Calculated properties

AgAl [No. 12] by HSEsol -> density of states within about 0.4 eV of the Fermi level 0.214 states/eV per atom